DFT results

Br/Ge(100) at a coverage of 1.6 nm⁻² (substrate initially bare with p(2×2) buckled dimers), recoil ejection of Br from the surface, primary knock-on atom Br in the topmost position, 1 Br–Ge bond to the slab, directed along the normal toward vacuum, 1.28 nm² cell, 0 K / DFT (r2SCAN) (remark: on a coarse k-mesh that may miss the band edges) / computed band gap Eg of the slab prior to recoil 0.60 eV